Calculated properties

## C4H20B4Br2N2O6 (P-1), pressurized to 3 GPa
rVV10 results
remark: doubtful
directionally averaged hole effective mass (harmonic mean): 3.777 m₀

## Al4 Ga2 P3 Sb3 (P-4m2), P-4m2 ordered phase, 22% dissimilar pairs
TASK results
directionally averaged hole effective mass (harmonic mean): 0.253 m₀

## C2 Ca1 (I4/mmm), +4.5% isotropic strain within the (001) plane
AM05 results
directionally averaged hole effective mass (harmonic mean): 1.994 m₀
energy difference ΔE with respect to the unstrained lattice: 19.79 meV atom⁻¹
average of the two in-plane principal stresses (tension taken as positive): 4.184 GPa

## Ba1 Ca1 H1 N1 (P63mc)
TASK results
remark: doubtful
directionally averaged hole effective mass (harmonic mean): 2.139 m₀